Computed values

When Ni7Cu4Si (Pmmm) is calculated with r²SCAN, the volume is 10.7 Å³/atom.